Simulation summary

crystal & symmetry & case & method & result \\
\hline
Heusler NbRu$_2$Al & - & - & rev-vdW-DF2 & DOS near E$_F$ (about ±0.4 eV) 0.119 states/eV per atom \\
Ca$_2$CuO$_3$(100) & Immm, No. 71 & 4.8 Å thick film & LDA & DOS near E$_F$ (about ±0.2 eV) 0.284 states/eV per atom \\